Calculated properties

When monoclinic Sb2As5P5 (space group Pc) (2 + 2 superlattice) is calculated with PET-OMAD-S (machine-learned potential), the K0 is 32 GPa.

When NaLiB2C2 (space group P-3m1) (3 + 3 superlattice) is calculated with SevenNet-l3i5 (machine-learned potential), the E_form is -0.24 eV per atom.

We ran HSE06+D3 on trigonal GeInBiSe (space group P3m1) and found that its computed band gap is 0.60 eV.

When Mn2FeCo (space group Amm2) (1 + 1 superlattice) is calculated with MACE-MPA-0 (machine-learned potential), the maximum zone-centre vibrational frequency of the computational cell is 243.4 1/cm.

When Ti4IrCu (space group P4/mmm) is calculated with MACE-MPA-0 (machine-learned potential), the C44 is 91.85 GPa, the Voigt-Reuss-Hill Poisson ratio ν_VRH is 0.316, the polycrystalline longitudinal elastic wave velocity vl is 5.548 km/s, the aggregate shear-wave velocity VS is 2.878 km/s and the Debye temperature ΘD from the average sound velocity is 385.1 K.

When monoclinic BaSr2TeS2 (space group Cc) is calculated with MACE-MPA-0+D3(BJ) (machine-learned potential), the E_form is -2.05 eV per atom.

We ran GGA-PBEsol on hexagonal AgHgAl2O4 (space group P-6m2) and found that its E_form is -2.00 eV per atom.

When K6OSeS (space group P3m1) (1 + 1 superlattice) is calculated with GGA-PBEsol, the E_form is -1.05 eV per atom.

When CaMgTaN3 (space group C2) is calculated with PET-MAD-S 1.6 (machine-learned potential), the volume per atom is 14.0 Å³/atom.

When tetragonal LaCoGeP (space group P4/nmm) is calculated with PET-OMat-S (machine-learned potential), the Hill-averaged shear modulus GH is 50.22 GPa, the isotropic Young's modulus in the Voigt–Reuss–Hill (VRH) scheme is 125.7 GPa, the C11 is 164.3 GPa, the C12 is 57.70 GPa, the C13 is 42.38 GPa and the C33 is 147.6 GPa.

When Nb2NiRu (space group Pmmm) (3 + 3 superlattice) is calculated with r²SCAN, the average distance from Ni to its 14 nearest neighbors is 2.855 Å.

When monoclinic ordered Hf1.5Ti1.5Al (space group P2_1/m) (2 + 2 superlattice) is calculated with r²SCAN, the mass per unit volume is 8.208 g cm⁻³, the mean distance to the closest neighbouring atom is 2.851 Å, the lattice constant a is 5.306 Å, the unit cell dimension b is 5.821 Å, the c-axis length is 9.604 Å and the conventional unit-cell parameter β is 90.03 degrees.